Simulation summary

## Al2In2BN2As3 (Pm)
HSE06 results
density of electronic states g(E) within roughly 0.4 eV on either side of the Fermi level: 0.086 states/eV per atom

## AlCuPdRh (F-43m, no. 216), neutral antisite Rh on the Pd sublattice, 32-atom supercell
HSE06 results
density of electronic states g(E) within roughly 0.4 eV on either side of the Fermi level: 0.280 states/eV per atom

## Au4Cu3Ni (Pmmm, no. 47), neutral vacant Ni site, 32-atom supercell
PBEsol results
density of electronic states g(E) within roughly 0.4 eV on either side of the Fermi level: 0.435 states/eV per atom

## Al2C2Hf3Ta (P3m1, no. 156)
TASK results
density of electronic states g(E) within roughly 0.4 eV on either side of the Fermi level: 0.283 states/eV per atom

## LaRhSi2 (P21/m), neutral La vacancy, 32-atom cell
GAM results
density of electronic states g(E) within roughly 0.4 eV on either side of the Fermi level: 0.575 states/eV per atom

## PtS6SnTa (P1, no. 1)
r²SCAN+rVV10 results
remark: doubtful: the cell's symmetry or starting geometry may have kept it from a lower structure
density of electronic states g(E) within roughly 0.4 eV on either side of the Fermi level: 0.322 states/eV per atom

## Nb2O6V (P4_2/mnm, no. 136)
r2SCAN results
remark: not the ground state
density of electronic states g(E) within roughly 0.4 eV on either side of the Fermi level: 0.275 states/eV per atom
spin polarisation near the Fermi level: 71.84 %
maximum local spin moment: 2.027 μ_B

## MgTiPt6 (P4/mmm), neutral Ti vacancy, 32-atom cell
PBEsol results
density of electronic states g(E) within roughly 0.4 eV on either side of the Fermi level: 0.708 states/eV per atom

## BaLa2Mn2O7 (I4/mmm), neutral Ba-on-La antisite, 24-atom cell
vdW-DF-C09 results
density of electronic states g(E) within roughly 0.4 eV on either side of the Fermi level: 0.123 states/eV per atom
spin polarisation near the Fermi level: 59.62 %
net spin magnetisation per cell: 14.96 μ_B
maximum local spin moment: 3.525 μ_B

## CoMn4NiPd2 (I4/mmm, no. 139)
HISS results
density of electronic states g(E) within roughly 0.4 eV on either side of the Fermi level: 0.279 states/eV per atom
spin polarisation near the Fermi level: -30.32 %
maximum local spin moment: 4.128 μ_B

## GeHf2N (P6_3/mmc, no. 194), O substituting for N, sublattice concentration 1/8
PBEsol results
density of electronic states g(E) within roughly 0.4 eV on either side of the Fermi level: 0.402 states/eV per atom

## Ti2WAl (Fm-3m), Zr substituting for Ti, 1 in 16
r2SCAN results
density of electronic states g(E) within roughly 0.4 eV on either side of the Fermi level: 0.617 states/eV per atom